Computed values

reaction Ru(C6H6)(chd)* → Ru(cyclo[CCHCHCHCHCH])(chd)* + H* on Ru(0001) precovered with 7.5 O per nm², 1.59 nm² cell, chd: 1,3-cyclohexadiene
functional: r²SCAN+rVV10//rev-vdW-DF2
remark: the same calculation in rev-vdW-DF2 missed its lab check on clean surfaces' barriers; the barrier may be too high, as the path starts above the reactants' lowest state
intrinsic activation energy of the surface step, from the adsorbed reactant: 1.04 eV
difference in gas-referenced transition-state energy between the covered and clean surfaces (covered − clean): 0.69 eV